Calculated properties

Crystal; Symmetry; System; Theory; Remark; Surface energy [J/m2]
BaSr2O3; Immm; (100) facet, 3.7 Å thick; MACE-MPA-0+D3(BJ) (machine-learned potential); -; 0.97
ZnSb2; P21/c; (001) facet, 8.6 Å thick; BEEF-vdW; doubtful: it includes the strain energy of another functional's geometry; 0.43
YScCu2O4; P-3m1; (11-20) facet, 8.4 Å thick; optPBE-vdW; doubtful: it includes the strain energy of another functional's geometry; 1.08
MnCoZn2; I4/mmm; (100) facet, 7.3 Å thick; SOGGA; doubtful: it includes the strain energy of another functional's geometry; 1.96